OFR2 gives Ga2PN in P4/mmm (-2.4% biaxial strain in the (001) plane) a D(E) averaged from about 0.2 eV below to about 0.2 eV above E_F of 0.377 states/eV per atom, an average Fermi velocity of 5.621 10⁵ m/s, an E_strain of 14.85 meV per atom and a mean in-plane stress (negative in compression) of -7.952 GPa. r2SCAN predicts that Mo2RuAl in #99 has a D(E) averaged from about 0.2 eV below to about 0.2 eV above E_F of 0.774 states/eV per atom, an average Fermi velocity of 3.048 10⁵ m/s, a direction-averaged Drude plasma frequency of 4.257 eV, an intraband plasma frequency ω_p (E ∥ ab) of 4.557 eV, an ω_p ∥ c of 3.580 eV and a product of resistivity and electron mean free path, averaged over directions of 11.23 10⁻¹⁶ Ω m². r²SCAN+SOC gives Mg2Hf3Cu in P4/mmm a D(E) averaged from about 0.2 eV below to about 0.2 eV above E_F of 1.006 states/eV per atom. HSEsol predicts that Pt7Ni2 in #162 (at 5 GPa) has a D(E) averaged from about 0.2 eV below to about 0.2 eV above E_F of 0.492 states/eV per atom and a maximum site-projected spin moment of 1.433 μ_B. AM05 predicts that Hf5BN4 in I4/m has a D(E) averaged from about 0.2 eV below to about 0.2 eV above E_F of 0.250 states/eV per atom. HSEsol gives InAuSn in #216 (on the lattice of InNiSn) a D(E) averaged from about 0.2 eV below to about 0.2 eV above E_F of 0.196 states/eV per atom and an average Fermi velocity of 12.90 10⁵ m/s. rev-vdW-DF2 gives Y2Pt3PdSi2 in P3m1 a D(E) averaged from about 0.2 eV below to about 0.2 eV above E_F of 0.440 states/eV per atom. HSEsol+SOC gives Ti2Nb in #63 (remark: doubtful: the k-mesh, or the interpolation on it, may be too coarse) a D(E) averaged from about 0.2 eV below to about 0.2 eV above E_F of 0.774 states/eV per atom. HSE06 predicts that Ta3VN2 in #156 has a D(E) averaged from about 0.2 eV below to about 0.2 eV above E_F of 0.364 states/eV per atom. r²SCAN+rVV10 predicts that TiRuPtCu in #47 has a D(E) averaged from about 0.2 eV below to about 0.2 eV above E_F of 0.883 states/eV per atom and an average Fermi velocity of 2.719 10⁵ m/s. HSE06 gives RuAl7 in Cmmm a D(E) averaged from about 0.2 eV below to about 0.2 eV above E_F of 0.340 states/eV per atom. AM05 gives TiNiIrSn in I-4m2 (on the lattice of TiIrRhSn) (remark: doubtful: the average over energy may be far from the value at the Fermi level itself, and can even change the other way) a D(E) averaged from about 0.2 eV below to about 0.2 eV above E_F of 0.722 states/eV per atom, an average Fermi velocity of 1.598 10⁵ m/s and a DOS spin polarization near E_F of -4.42 %. HSE06+D3(BJ) predicts that Nb4C2SeSTe2 in #8 (+1.5% biaxial strain in the (100) plane, other dimensions held) has a D(E) averaged from about 0.2 eV below to about 0.2 eV above E_F of 0.122 states/eV per atom, an E_strain of 7.619 meV per atom and a mean in-plane stress (negative in compression) of 4.750 GPa. r2SCAN gives SrCaIr2Fe2Si4 in #21 (on the lattice of SrCaIr2Fe2Ge4) a D(E) averaged from about 0.2 eV below to about 0.2 eV above E_F of 0.610 states/eV per atom. r2SCAN predicts that L12 TiNi3 in #221 has a D(E) averaged from about 0.2 eV below to about 0.2 eV above E_F of 0.362 states/eV per atom and an average Fermi velocity of 2.237 10⁵ m/s. vdW-DF-C09 predicts that Ba2NiLi in #160 has a D(E) averaged from about 0.2 eV below to about 0.2 eV above E_F of 0.920 states/eV per atom and an average Fermi velocity of 2.716 10⁵ m/s.